Calculations on La2GaAl2Ge [P-6m2] (+1% biaxial strain in the (0001) plane) with WC yield a volume of 23.7 Å³/atom.
With optB86b-vdW, we obtain for TiRu₂IrAl₂ [Cmmm] a volume of 13.8 Å³/atom.
With DFT (LDA), we obtain for Sc6B2InSn [Fm-3m] a volume of 19.0 Å³/atom.
Calculations on Fe₄Al₃ [I4/mmm] ([001] axis strained uniaxially by +4.5%) with PET-OMat-S (machine-learned potential) yield a volume of 12.6 Å³/atom.